Simulation summary

Formula, Space group, Case, Method, Remark, Result
w-aluminum nitride, -, "beryllium-magnesium pair (Be_Al–Mg_Al), charge 0, spin 1, about C1 symmetry, nucleus: Mg with 4 N at 1.99 to 2.21 Å, part of the defect, 3.8 Å from the atom with the most spin", DD-PBE0 on HSE06 geometries, the isotropic part lacks core polarization, ²⁵Mg isotropic hyperfine coupling constant 2.21 MHz; anisotropic ²⁵Mg hyperfine coupling constant b (A∥ = a + 2b) -1.13 MHz
zinc-blende gallium phosphide, -, "rhodium replacing gallium (Rh_Ga), N↑ − N↓ equivalent to 1 μB at q = +1 and 0 μB at q = 0", HISS, the spin is unsure; a lower electronic state was found; such values missed their lab check, "relaxation energy in charge state +1, from the equilibrium geometry of charge state 0 0.29 eV; Huang–Rhys factor on the q = +1 potential energy surface, starting from the q = 0 structure 26; effective mode energy in charge state +1, one-dimensional +1/0 configuration coordinate 10 meV; relaxation energy in charge state 0, from the equilibrium geometry of charge state +1 0.29 eV; Huang–Rhys factor on the q = 0 potential energy surface, starting from the q = +1 structure 18; effective mode energy in charge state 0, one-dimensional +1/0 configuration coordinate 15 meV"
AlP, F-43m, "in shear on (111) along [11-2], other stresses relaxed", r2SCAN, -, ΔV/V0 at shear strain γ = 42% -7.0 %; ΔV/V0 at shear strain γ = 45.5% -8.4 %; ΔV/V0 at shear strain γ = 49% -10.0 %
cubic TiN (titanium nitride), Fm-3m, beryllium replacing nitrogen (Be_N), r2SCAN, -, q_Bader(Be) -0.65 e; Be magnetic moment 0 μB; Ω_rel 5.1 Å^3; shortest beryllium-titanium distance 2.18 Å
a-InGaZnO (In:Ga:Zn = 1:4:1), -, "Ga atom (bonded to 4 O at 1.84 to 1.89 Å) (the higher in coupling of 2 such), defect-free quenched configuration #3", LAK on r2SCAN geometries, such values missed their lab check; a learned potential made the glass, nuclear quadrupole coupling constant C_Q of ⁷¹Ga 13.3 MHz
CuAu-I Ga0.5Al0.5As, -, "niobium replacing aluminum (Nb_Al), ordered phase of the alloy", r2SCAN with HSE06 band edges, -, zero-phonon line for electron capture in charge state +1 1.27 eV; Franck–Condon shift for electron capture at charge +1 0.10 eV; emission FWHM at 300 K for electron capture in charge state +1 0.17 eV
the aqueous cleavage of the Si-Ge bond of SiH2(OH)-GeH3 (a cluster model of SiGe) by F⁻ with NH4⁺, -, "3 further explicit waters, etchant at 1 mol/L, its parts already together, associative path", r2SCAN-D4/SMD//B3LYP-D4, this method missed its lab check; the change with temperature is unreliable; ωB97M-V's barriers for Ge and SiGe are far above those from measured etch rates, base-10 logarithm of the per-bond Eyring rate in s⁻¹ at 80 °C and a pre-associated etchant concentration of 1 mol L⁻¹ 5.6
baddeleyite-type hafnium oxide, -, "titanium-nitrogen pair (Ti_Hf–N_i), charge 0, spin 1/2, about C1 symmetry, nucleus: Hf with 7 O at 2.05 to 2.54 Å and 1 N at 2.45 Å, 2.45 Å from the atom with the most spin", HSE06, this charge is never the stable one, local spin population from Voronoi analysis 0.017 electrons; integrated p spin density inside the atomic PAW sphere 0.001 electrons; Nd↑ − Nd↓ in the atom's PAW sphere 0.011 electrons
AlSb, F-43m, interstitial Mn, HSE06, "a lower state may be missing; the guest may have taken a host atom's site; spin-orbit coupling matters here, and is left out; less sure for a partly filled d or f shell; this method missed its lab check", charge-state transition level (+/-) referenced to the VBM 1.28 eV; charge-state transition level (+/-) under the CBM 0.48 eV
hexagonal gallium nitride, -, "copper replacing gallium (Cu_Ga), charge -2, atom: Ga with 4 N at 1.88 to 1.98 Å, 3.2 Å from the defect", r2SCAN, -, QTAIM atomic charge of Ga in the ground state 1.61 e; Ga Bader charge variation ΔQ with respect to the perfect lattice 0.00 e
a free-standing (0001) film of 10 cation layers cut from wurtzite (P63mc) ZnO, -, "2×2 cell, with 2 × (F⁻ added on the positive face and H⁺ added on the negative face) per 36 Å² cell", r2SCAN+rVV10, not checked against measurements, ⟨dM–F⟩ for μ_3-F at the positive polar surface 2.15 Å; mean net Bader charge of F coordinated to 3 metal atoms at the positive polar face -0.77 e; ⟨dM–O⟩ for μ_4-O at the positive polar surface 1.98 Å; mean net Bader charge of O coordinated to 4 metal atoms at the positive polar face -1.25 e
amorphous indium-gallium oxide (1:1 In:Ga), -, "O atom (of a hydroxyl; neighbours Ga at 1.81 Å (which has 4 O), Ga at 1.90 Å (4 O); H at 1.016 Å; 1.02 Å from the defect) at interstitial H (charge -1; as a hydroxyl; nearest metals Ga at 2.4 Å, Ga at 2.6 Å, Ga at 2.6 Å, In at 2.7 Å and In at 3.4 Å)", LAK on r2SCAN geometries, "such values missed their lab check; a learned potential made the glass; metals trap two of the electrons, and in HSE06 such forms are almost never as stable as charge +1", NQCC C_Q for ¹⁷O 6.48 MHz; quadrupolar asymmetry 0.48
ceria (CeO2), -, platinum interstitial defect (Pt_i), G0W0@r2SCAN + r2SCAN relaxation energies, "a lower state may be missing; spin-orbit coupling matters here, and is left out; less sure for a partly filled d or f shell; r2SCAN misplaces the host's 4f levels; an unsure finite-size correction; the host's gap may be too narrow; not converged with the cell's size; not checked against measurements", charge-state transition level (6+/4+) referenced to the VBM 0.17 eV
zinc-blende gallium arsenide, F-43m, "nitrogen-tin pair (N_As–Sn_Ga), charge 0, spin 1/2, about C3v symmetry, nucleus: As with 3 Ga at 2.45 to 2.46 Å and 1 Sn at 2.67 Å, 4.31 Å from the atom with the most spin, mean of 3 alike", DD-PBE0 on HSE06 geometries, a mean over unlike nuclei or directions; the isotropic part lacks core polarization, A_iso(⁷⁵As) 119 MHz; axial hyperfine interaction parameter b for ⁷⁵As (where A∥ = a + 2b) 24.0 MHz
"oxidative addition of SiH2Cl2 to Rh(acac)(cod) in the gas phase, giving Rh(SiH2Cl)(acac)(cod)Cl", -, "acac: acetylacetonate, cod: 1,5-cyclooctadiene", PBE0-D3(BJ)//ωB97X-D3(BJ), the same calculation in ωB97M-V missed its lab check on activation energies; a lower saddle may exist, enthalpic barrier at 298 K from infinitely separated reactants along the singlet reaction path 60.2 kJ mol⁻¹
cubic ordered ZnSe0.25S0.75, P-43m, "zirconium replacing zinc (Zr_Zn), ordered phase of the alloy", r2SCAN with HSE06 band edges, -, 0–0 transition energy for hole capture starting from charge state +1 1.63 eV; lattice relaxation energy for hole capture by the +1 charge state 0.38 eV; mean phonon energy Eph for capture of a hole by the +1 charge state 34 meV; lower-bound Huang-Rhys factor for capture of a hole by the defect with charge +1 11.3; classical activation barrier to radiationless hole capture at a centre of charge +1 1.03 eV; free-to-bound emission linewidth at 300 K (hole capture in charge state +1) 0.35 eV
β-silicon nitride, -, "carbon-germanium pair (C_Si–Ge_Si), M_tot = 0 μ_B at q = 0, M_tot = 1 μ_B at q = -1, metastable state at q = 0", DD-r2SCAN, "from an extrapolated curve; such barriers missed their lab check, and real ones can be far lower", "classical electron trapping barrier from configuration-coordinate potential energy curves, defect charge 0 before capture 0.00 eV; Marcus-theory energy barrier to electron capture, initial charge 0 0.03 eV; Marcus barrier for valence-band hole capture by the -1 charge state 0.73 eV"
HCHO* dissociation to HCO* + H* on CO/Mo(110) with 12.5 CO species/nm², -, 1.12 nm² of surface per periodic cell, rev-vdW-DF2, "this method missed its lab check on clean surfaces' barriers; the barrier may be too high, as the path starts above the reactants' lowest state", barrier height from the adsorbed reactant to the transition state 0.58 eV; activation energy of the reverse reaction from the separately adsorbed products 0.91 eV; ΔETS relative to the clean surface (gas-phase reference for both) 1.55 eV
polar orthorhombic (Pca21) Hf0.5Zr0.5O2 with Sc on 12.5% of the cation sites and W on 6.25% of the cation sites, -, "stress-free, one quasi-random Hf13Zr13Sc4W2O64 cell, uniform polarization reversal with the polar and spacer layers swapping roles", LDA, not checked against measurements, energy difference between the reversed and initial states at fixed dopant positions -1.3 meV per formula unit; half of the polarisation reversal 2P_s along the c-axis 54.7 μC/cm2
reaction Al(CH3CH(CH2)CH3)2(acac)* → Al(CH3CH(CH2)CH3)2* + acac* on Al/Cu-terminated η2-CuAl(001) (axes b < c < a), -, acac: acetylacetonate, optB88-vdW//rev-vdW-DF2, this method puts whole depositions too far uphill, energy of reaction with all species adsorbed separately 0.99 eV
aqueous species Hg(C6H5N3)(H2O)5²⁺, -, "octahedral, singlet, ligand bound by 1 ring N, protonated at ring N; ligand, in any protonation state: benzotriazole", ωB97M-V/SMD//B3LYP-D4 with 12 explicit outer waters, -, total IAO charge on the outer water molecules 0.49 e
HfZrO4, Pc, "Al on Zr's site next to Y on Hf's site, polar orthorhombic phase, Hf and Zr in alternate (001) planes, charge -1, spin 1/2, about C1 symmetry, nucleus: Zr with 7 O at 2.02 to 2.40 Å, 2.4 Å from the atom with the most spin", DD-PBE0 on HSE06 geometries, this charge is never the stable one; the isotropic part is numerically unsure by about 3 MHz; the isotropic part lacks core polarization, ⁹¹Zr isotropic hyperfine coupling constant 6.49 MHz
ZrSi2, Cmcm, "Au migration by the vacancy mechanism, on Zr's site, paired with a vacancy of Zr, axes c < a < b", PBEsol on r2SCAN geometries, not checked against measurements, "Eb(solute–vacancy), with Eb > 0 for attraction 0.14 eV"
α-arsenic telluride, C2/m, platinum interstitial defect (Pt_i), r2SCAN+rVV10, -, platinum Bader net charge at a total defect charge of +4 -0.34 e; platinum Bader net charge at a total defect charge of +3 -0.31 e; platinum Bader net charge at a total defect charge of +2 -0.34 e; platinum Bader net charge at a total defect charge of 0 -0.47 e
H at an O vacancy near the interface of SiO2 with the polar faces of 4H-SiC, -, "d = 2.6 Å into a-SiO2 from interface 1, 4H-SiC(0001) Si face / a-SiO2", HSE06, one site in one model; the passivant doesn't stay bonded at the defect; not checked against measurements, binding energy (positive if bound) relative to interstitial H 4.1 Å into the amorphous SiO2 (Fermi level at the VBM of 4H-SiC) -0.39 eV; binding energy (positive if bound) relative to interstitial H 4.1 Å into the amorphous SiO2 (Fermi level at mid-gap of 4H-SiC) 1.03 eV; binding energy (positive if bound) relative to interstitial H 4.1 Å into the amorphous SiO2 (Fermi level at the CBM of 4H-SiC) 1.71 eV
fluorine-terminated rutile SnO2(110) at 9.3 F nm⁻², -, "reaction Sn* + DME(g) → Sn(DME)* (DME = 1,2-dimethoxyethane) at a top Sn atom (originally bonded to 5 O and 1 F), simulation cell with a 1.29 nm² cross-section parallel to the surface", RPBE//r2SCAN+rVV10, not checked against measurements; a state may be metastable; sensitive to the slab's thickness, reaction energy ΔE for taking up the ligand 2.19 eV
organosilicate glass (SiCOH) with CH3/Si = 1 (Si22C22O33H66 model), -, "one Kr atom, static structure, most stable location in one simulation box, center-to-nearest-atom distance in undisturbed glass: 2.09 Å, shortest contact: Kr···H 2.81 Å", r2SCAN+rVV10, the glass is a bond-switching model, Bader effective charge of krypton 0.01 e; maximum atomic displacement of the glass 0.91 Å; strain energy of the glass network 0.10 eV
H/Si(110) at a coverage of one H on every top-layer Si atom, -, "etch step (*Si)(*SiH)2Si• + SF4(g) → (*Si)(*SiH)2SiF + SF3(g) (the dangling bond taking F from SF4), computational cell spanning 1.25 nm² in the surface plane", r2SCAN+rVV10, not checked against measurements, "reactant adsorption energy (negative if bound) -0.49 eV; reaction energy ΔEr (free reactants to adsorbed products, desorption excluded) -1.94 eV"
reaction Ni(iPr-dad)2(g) + Si2H6(g) → NiSi2(s) + 2 iPr-dad(g) + 3 H2(g), -, "iPr-dad: 1,4-diisopropyl-1,4-diazabutadiene", ωB97M-V with measured sublimation enthalpies and rev-vdW-DF2's formation energy of the solid, this method missed its lab check, ΔH_rxn(298 K) -1.41 eV
gaseous SO2, -, name: sulfur dioxide, binary-encounter-Bethe (BEB) theory on Hartree-Fock orbitals with an ωB97M-V threshold, this method missed its lab check, peak electron-impact total ionization cross section (TICS) 4.96 Å²
rhombohedral yttrium oxyfluoride, R-3m, palladium interstitial defect (Pd_i), G0W0@r2SCAN + r2SCAN relaxation energies, a lower state may be missing; less sure for a partly filled d or f shell; the host's gap may be too narrow; not converged with the cell's size; not checked against measurements, charge-state transition level (2+/+) referenced to the VBM 2.36 eV; charge-state transition level (+/0) referenced to the VBM 3.82 eV
α-cristobalite SiO2(101) surface with 4.9 single silanol groups/nm², -, "reaction O-Y(MeCp)2* + H2O → O-Y(MeCp)(OH)* + MeCpH (co-reactant's ligand exchange; following O-H* + Y(MeCp)3 → O-Y(MeCp)2* + MeCpH; the grafted Y is bonded to one O and one OH of the surface), calculated in a cell of 1.63 square nanometers", transition-state theory on rev-vdW-DF2//r2SCAN+rVV10, r2SCAN+rVV10 missed its lab check on barriers; the products lie above the transition state, "log10 surface reaction rate constant (s⁻¹, from the adsorbed state, 400 °C) 7.8"